## pyrochlore Y2Pt2O7, temperature: 300
r2SCAN results
max. principal κL (300 K, BTE, r2SCAN): 20.52 W/m·K
r2SCAN-BTE orientationally averaged lattice thermal conductivity at 300 K in the isotopically pure limit: 20.56 W/m·K
Γ_4ph/Γ_total of heat-carrying phonons at 300 K (r2SCAN, BTE): 3.4 %
mean free path above which phonons carry half of the heat at 300 K (Boltzmann transport, r²SCAN): 200.7 nm
κL along a at 300 K (BTE, r2SCAN): 20.52 W/m·K
r2SCAN lattice thermal conductivity κL in the b direction at 300 K from the phonon Boltzmann equation: 20.52 W/m·K

## MgBe2P2 in P-3m1
r2SCAN results
magnetic moment per atom: 0.00 μ_B/atom

## Cs2Ge2Te5 in P2_13, (1 1 0) surface plane
r2SCAN+rVV10 results
E_surf: 0.20 J/m^2

## Rb3Ca2VW2O12 in C2/c
r2SCAN results
magnetic moment per atom: 0.00 μ_B/atom

## CsBa5Ta3Nb3O18 in Pmm2
r2SCAN results
B0: 186 GPa

## NaCaWReO8 in I-4
r2SCAN results
modulus of rigidity (G): 28 GPa
elastic modulus (E): 72 GPa

## potassium silanide in P2_1/m
r2SCAN results
E_form: -0.19 eV per atom

## AgMg2InS4 in Cm
r2SCAN results
magnetic moment per atom: 0.00 μ_B/atom